Computed values

crystal & case & functional & remark & ¹⁷O C_Q [MHz] & asymmetry ηQ of the quadrupole coupling tensor \\
\hline
InGaZnO₄ (amorphous, low density, 4.75 g/cm³) & O atom (bonded to 1 Ga and 1 Zn; to 1 In, 1 Ga and 1 Zn without the defect; 1.48 Å from the defect) at interstitial H (charge +1; as a hydroxyl; nearest metals Zn at 2.5 Å, In at 2.6 Å, Ga at 2.6 Å, Zn at 2.6 Å and Zn at 2.8 Å) & DFT-r2SCAN & such values missed their lab check; a learned potential made the glass; includes a lasting rearrangement of the glass & -4.54 & 0.77 \\